Calculated properties

InHgS2 (space group P6_3/mmc) / MACE-MPA-0 (machine-learned potential) (remark: without LO-TO splitting) / highest zone-center phonon frequency: 220 cm⁻¹
MoZr2N3 (space group P-3m1), uniaxial strain ∥ [0001]: -1.6% / LDA / density of states within about 0.2 eV of the Fermi level: 0.511 states/eV per atom
Nb2MgCaP4 (space group P4/mmm), same cell size and shape as CaMgTi2P4 / PBE (remark: doubtful) / density of states within about 0.2 eV of the Fermi level: 0.357 states/eV per atom
Zn6S5Se (space group P3m1) / PET-MAD-S 1.6 (machine-learned potential) / volume: 20.1 Å³ per atom